Simulation summary

With r2SCAN+rVV10, we obtain for the (100) surface of KAcRh4As4 [C2/m] a work function of 1.68 eV.